{"compound": "Cd3(BO3)2", "space_group": "P-1", "method": "hybrid DFT (HSE06)", "calculated E_gap [eV]": 3.35}
{"compound": "Ti4AuC3", "space_group": "P63/mmc", "method": "DFT (r2SCAN)", "interband ε2 at 0.5 eV": 46, "interband ε2 at 0.75 eV": 53, "interband ε2 at 1 eV": 52, "interband ε2 at 1.25 eV": 32, "interband ε2 at 1.5 eV": 24, "interband ε2 at 2 eV": 18}
{"compound": "Y3TeBr7", "space_group": "Cm", "method": "r²SCAN+rVV10", "ΔHf [eV atom⁻¹]": -2.03}
{"compound": "Ba2SrCr2O6", "space_group": "I4/mmm", "method": "hybrid DFT (HSE06)", "calculated E_gap [eV]": 2.00}